Computed values

1. amorphous InGaZnO₄ generated with a cooling rate of 3 K/ps, Zn atom (bonded to 5 O at 2.00 to 2.12 Å), quenched sample no. 1, free of defects: r2SCAN with semicore states (remark: such values missed their lab check; a learned potential made the glass; the sign means little, as η is near 1) electric quadrupole interaction constant C_Q(⁶⁷Zn) 14.2 MHz